| formula | symmetry | method | remark | E_form [eV per atom] |
|---|---|---|---|---|
| Al3Co2 | P-3m1 | TM | - | -0.4 |
| CuNi2Co | P4/mmm, #123 | SevenNet-0 (machine-learned potential) | - | 0.1 |
| MgPd2Cu | P4/mmm | DFT-PBEsol | - | -0.4 |
| Ti2N2O | I4/mmm, #139 | WC | - | -2.3 |
| calcium pyroarsenate | P-1, #2 | DFT-PBEsol | - | -2.2 |
| Ta3NbN4 | Pmm2 | GAM | doubtful: it includes the strain energy of another functional's geometry | -0.4 |
| Ga3AlSbAs3 | Pmm2 | PET-OMAD-S (machine-learned potential) | - | -0.3 |
| GaIn2Ag3O6 | C2/m, #12 | r2SCAN+D4 | - | -1.3 |
| Cd2SnO4 | C2/m | rSCAN | doubtful: it includes the strain energy of another functional's geometry | -1.5 |
| Rh2Ni2AsP | P4mm | DFT (r2SCAN) | - | -0.6 |
| PtNbHfS6 | P3m1, #156 | r2SCAN+rVV10 | - | -1.2 |
| Al2Mg3O6 | R3m, #160 | RPA@r2SCAN | - | -3.1 |
| K3AgTe | P63/m | rev-vdW-DF2 | doubtful: it includes the strain energy of another functional's geometry | -0.6 |
| InZnPtMg | F-43m, #216 | DFT-PBEsol | - | -0.3 |
| LuZrN2 | R-3m | hybrid DFT (HSE06) | doubtful: it includes the strain energy of another functional's geometry | -1.9 |
| Ga5P4As | Imm2 | r2SCAN+D3(BJ) | - | -0.5 |
| Zn4AgLiAu6 | I4/mmm, #139 | PET-OMAD-S (machine-learned potential) | doubtful: it relaxed to a cell whose proportions differ from the given one's by over 8% | -0.3 |
| ordered Zr0.5Ti0.5Zn2 | F-43m, #216 | MACE-MPA-0 (machine-learned potential) | - | -0.2 |
| ZnPt2Au | I-4m2, #119 | DFT (LDA) | - | -0.2 |
| Cu4AgTa | F-43m, #216 | vdW-DF | - | 0.1 |
| AuSr2O2I | R-3m, #166 | PBEsol+D3(BJ) | doubtful: it includes the strain energy of another functional's geometry | -2.0 |
| Sn6SeTe5 | C2/m, #12 | DFT (r2SCAN) | - | -0.3 |
| SnSc4N2Se | P-6m2, #187 | DFT-PBEsol | - | -1.6 |
| TaCa2NaO5 | Immm, #71 | DFT (LDA) | - | -3.2 |
| Zn2RhCa | R3m, #160 | PET-MAD-S 1.6 (machine-learned potential) | - | -0.4 |
| Ti2NbHfC4 | Cmmm, #65 | r2SCAN+SOC | - | -1.0 |
| BaZnOPo | P63mc | DFT (r2SCAN) | - | -1.7 |
| half-Heusler CdLiP | - | DFT (r2SCAN) | - | -0.6 |
| Zn2AuMg | P4/mmm, #123 | hybrid DFT (HSE06) | - | -0.2 |
| ZrNb3N4 | I4/mmm | DFT (r2SCAN) | - | -1.3 |
| NbTe2Cl2 | C2/m, #12 | r2SCAN+rVV10 | doubtful: it includes the strain energy of another functional's geometry | -0.9 |
| MoGe2C3 | P3m1, #156 | hybrid DFT (HSE06) | - | 0.6 |